DFT results

ordered Sr₀.₅Ca₀.₅P(11-22) slab [P-62m] by DFT-r2SCAN (remark: may be polar) => surface energy per unit area 0.86 J/m²